DFT (PBEsol) run on cadmium(II) telluride in #156, neutral V_{Te} center, 36 atoms/cell finished: average outward displacement of the defect's nearest neighbors = -0.387 angstrom, maximum atomic displacement in the host lattice = 1.084 angstrom
DFT (PBE) run on PtSiTi in #216, neutral V_{Pt} center, 24 atoms/cell finished: average outward displacement of the defect's nearest neighbors = -0.138 angstrom, maximum atomic displacement in the host lattice = 0.281 angstrom